Calculated properties

[r²SCAN] K2SnSe3 (P21/c), (110) surface: surface energy σ = 0.20 J/m2
[r²SCAN] ScHfN2 (R-3m): net magnetization = 0.00 μ_B/atom